Calculated properties

DFT (r2SCAN) run on carbon replacing germanium or silicon at the interface of Ti5Si3(0001) on Si0.5Ge0.5(111), impurity sheet density 0.63×10¹⁴ cm⁻² (remark: another sort of site lies lower; the contact is strongly strained; an idealized interface; this method failed its lab check) finished: interface segregation energy with respect to a bulk-like site in Si0.5Ge0.5 = -2.78 eV, interface segregation energy with respect to a bulk-like site in Ti5Si3 = -3.49 eV
DFT (r2SCAN) run on substitutional In at the SiO2/Si(001) interface, Si site, abrupt interface model, impurity sheet density 1.69×10¹⁴ cm⁻² (remark: an idealized interface; this method failed its lab check) finished: impurity energy at the interface relative to the Si interior = -0.10 eV
DFT (r2SCAN) run on (111)-oriented TiSi contact on (001)-oriented silicon, with bismuth substituted for silicon at the interface, impurity sheet density 0.56×10¹⁴ cm⁻² (remark: the reference site may not be converged; an idealized interface; this method failed its lab check) finished: impurity energy at the interface relative to the Si interior = -0.96 eV, interface segregation energy with respect to a bulk-like site in TiSi = -2.47 eV
DFT (r2SCAN) run on Bi_Si at the PtSi(001)/Si(001) interface, impurity sheet density 0.84×10¹⁴ cm⁻² (remark: the reference site may not be converged; an idealized interface; this method failed its lab check) finished: impurity energy at the interface relative to the Si interior = -1.38 eV, interface segregation energy with respect to a bulk-like site in PtSi = -2.18 eV, partition energy in PtSi relative to Si = 0.80 eV
DFT (r2SCAN) run on interfacial Al_Si in the graded model of SiO2 on Si(001), impurity sheet density 0.42×10¹⁴ cm⁻² (remark: an idealized interface; this method failed its lab check) finished: impurity energy at the interface relative to the Si interior = -0.87 eV
DFT (r2SCAN) run on Mg_Al or Mg_Ga at the Al0.5Ga0.5As/GaAs(001) interface, impurity sheet density 0.78×10¹⁴ cm⁻² finished: interface segregation energy with respect to a bulk-like site in GaAs = 0.00 eV, interface segregation energy with respect to a bulk-like site in Al0.5Ga0.5As = -0.04 eV
DFT (r2SCAN) run on F in place of O at the interface of Au(001) on β-Ga2O3(100), 0.71×10¹⁴ per cm² (remark: an idealized interface; this method failed its lab check on Si and Ge) finished: segregation energy from bulk β-Ga2O3 = -0.35 eV, change in electron barrier height upon doping = -0.01 eV
DFT (r2SCAN) run on B_Ga or B_In at the In0.5Ga0.5P/GaAs(001) interface, impurity sheet density 0.78×10¹⁴ cm⁻² finished: interface segregation energy with respect to a bulk-like site in GaAs = -0.05 eV, interface segregation energy with respect to a bulk-like site in In0.5Ga0.5P = -0.05 eV, change in band lineup (In0.5Ga0.5P minus GaAs) = 0.00 eV
DFT (r2SCAN) run on Sc_Al or Sc_Ga at the Al0.25Ga0.75N/GaN(0001) interface, impurity sheet density 2.85×10¹⁴ cm⁻² finished: interface segregation energy with respect to a bulk-like site in GaN = -0.03 eV, interface segregation energy with respect to a bulk-like site in Al0.25Ga0.75N = 0.03 eV, partitioning energy (bulk Al0.25Ga0.75N minus bulk GaN) = -0.06 eV, change in band lineup (Al0.25Ga0.75N minus GaN) = 0.00 eV
hybrid DFT (HSE06) run on interfacial As-site Se in the In0.25Ga0.75As/GaAs(001) heterostructure, impurity sheet density 1.56×10¹⁴ cm⁻² finished: interface segregation energy with respect to a bulk-like site in GaAs = -0.11 eV, interface segregation energy with respect to a bulk-like site in In0.25Ga0.75As = 0.04 eV, partitioning energy (bulk In0.25Ga0.75As minus bulk GaAs) = -0.15 eV
DFT (r2SCAN) run on NiSi2(111) contact to Si(111) in the type-A epitaxial orientation, with arsenic substituted for silicon at the interface, impurity sheet density 0.49×10¹⁴ cm⁻² (remark: an idealized interface; this method failed its lab check) finished: impurity energy at the interface relative to the Si interior = -0.47 eV, interface segregation energy with respect to a bulk-like site in NiSi2 = -0.99 eV
DFT (r2SCAN) run on Zr in place of Ga at the interface of Pt(110) on β-Ga2O3(100), 0.94×10¹⁴ per cm² (remark: the reference site may not be converged; an idealized interface; this method failed its lab check on Si and Ge) finished: segregation energy from bulk β-Ga2O3 = -1.34 eV